{"compound": "orthorhombic SrH4O3", "space_group": "Pmc21", "system": "(100) biaxial strain, ε = -1.6%", "method": "PBE+D3(BJ)", "E_strain [meV/atom]": 1.607, "average in-plane normal stress (+ tensile, − compressive) [GPa]": -1.329}
{"compound": "tetragonal Ag2AlInTe4", "space_group": "I-4", "system": "(001) biaxial strain, ε = -0.8%", "method": "PET-MAD-S 1.6 (machine-learned potential)", "E_strain [meV/atom]": 0.498, "average in-plane normal stress (+ tensile, − compressive) [GPa]": -0.309}
{"compound": "alpha-SnO", "space_group": "P4/nmm", "system": "(001) biaxial strain, ε = +1.2%", "method": "r2SCAN+D3(BJ)", "E_strain [meV/atom]": 2.556, "average in-plane normal stress (+ tensile, − compressive) [GPa]": 2.214}
{"compound": "monoclinic RuO4", "space_group": "C2/c", "system": "uniaxial strain ∥ [001]: +1.6%", "method": "PET-OMAD-S+D3(BJ) (machine-learned potential)", "E_strain [meV/atom]": 0.296, "uniaxial stress (tension positive) [GPa]": 0.340}
{"compound": "SiO2", "space_group": "C2221", "system": "+1% biaxial strain in the (001) plane", "method": "DFT (r2SCAN)", "E_strain [meV/atom]": 0.200, "average in-plane normal stress (+ tensile, − compressive) [GPa]": 0.658}
{"compound": "monoclinic ordered Ta1.5Nb0.5O5", "space_group": "Pm", "system": "(001) biaxial strain, ε = +0.8%", "method": "PET-MAD-S 1.6 (machine-learned potential)", "E_strain [meV/atom]": 1.330, "average in-plane normal stress (+ tensile, − compressive) [GPa]": 1.995}
{"compound": "monoclinic ordered Hf0.5Ti0.5O2", "space_group": "Pc", "system": "uniaxial strain ∥ [001]: +0.75%", "method": "PET-OMat-S (machine-learned potential)", "E_strain [meV/atom]": 0.584, "uniaxial stress (tension positive) [GPa]": 2.243}
{"compound": "spinel ZnGa2O4", "space_group": "Fd-3m", "system": "uniaxial strain ∥ [111]: +1.2%", "method": "PET-MAD-S 1.6 (machine-learned potential)", "E_strain [meV/atom]": 1.283, "uniaxial stress (tension positive) [GPa]": 3.396}
{"compound": "In2GaAlSe6", "system": "two-dimensional (2D) nanosheet, +3% equibiaxial in-plane strain", "method": "PET-MAD-S 1.6 (machine-learned potential)", "E_strain [meV/atom]": 8.773, "mean in-plane 2D stress (positive = tensile) [N/m]": 0.977}
{"compound": "orthorhombic AuSn4", "space_group": "Ccce", "system": "uniaxial strain ∥ [001]: -1.2%", "method": "PET-OMAD-S (machine-learned potential)", "E_strain [meV/atom]": 0.515, "uniaxial stress (tension positive) [GPa]": -0.590}
{"compound": "monoclinic ordered Sn0.25Ge0.5625Si0.1875", "space_group": "Cm", "system": "(100) biaxial strain, ε = -1%", "method": "MACE-MPA-0 (machine-learned potential)", "E_strain [meV/atom]": 1.939, "average in-plane normal stress (+ tensile, − compressive) [GPa]": -1.238}
{"compound": "hexagonal Co6PtNi", "space_group": "P-6m2", "system": "uniaxial strain ∥ [11-20]: +2%", "method": "EAM (force field)", "E_strain [meV/atom]": 1.927, "uniaxial stress (tension positive) [GPa]": 2.604}
{"compound": "wurtzite InN", "system": "(0001) biaxial strain, ε = +3%", "method": "DFT-PBEsol", "E_strain [meV/atom]": 19.80, "average in-plane normal stress (+ tensile, − compressive) [GPa]": 6.819}
{"compound": "ZnTe", "space_group": "P63mc", "system": "-1% biaxial strain in the (0001) plane", "method": "PET-MAD-S 1.6+D3(BJ) (machine-learned potential)", "E_strain [meV/atom]": 1.939, "average in-plane normal stress (+ tensile, − compressive) [GPa]": -1.101}
{"compound": "rhombohedral Hg3Zn2Se2Te3", "space_group": "R3m", "system": "uniaxial strain ∥ [11-20]: -2.4%", "method": "PET-OMAD-S (machine-learned potential)", "E_strain [meV/atom]": 2.382, "uniaxial stress (tension positive) [GPa]": -1.026}
{"compound": "trigonal CoZnO2", "space_group": "P3m1", "system": "(0001) in-plane biaxial strain of +2.4%, no out-of-plane cell relaxation", "method": "PET-OMat-S (machine-learned potential)", "E_strain [meV/atom]": 12.43, "average in-plane normal stress (+ tensile, − compressive) [GPa]": 6.225}